Calculated properties

1. amorphous Al₂O₃ with 7.2 OH per 100 Å² of surface, reaction Si2H6 → SiH2(SiH3)* + H*, 1.11 nm² supercell: r²SCAN+rVV10 (remark: a product has no bond to the surface, and might desorb; one patch of a glass that a learned potential made; the slab has a lower form) length of the new Si-O bond in the product 1.67 Å, length of the new H-Al bond in the product 1.60 Å
2. α-cristobalite SiO2(101) with 4.9 single silanols per nm², etch step (*CH2)(*O)2SiF + H2O(g) → (*O)2SiF(OH) + *CH3 (H2O breaking the Si-C back bond; CH2 in place of one of the site's O neighbours), 1.63 nm² cell: r²SCAN+rVV10 length of the new Si-O bond in the product 1.61 Å, length of the new C-H bond in the product 1.08 Å